Calculations on argutite (germanium(IV) oxide) (density: 18, kelvin: 300, masses: electron 0.27 hole 1.37) with the equilibrium of free and self-trapped holes yield a Fermi level at 300 K, above the valence-band top of 0.47 eV and a share of the dopant's charge that native defects cancel of 99 %.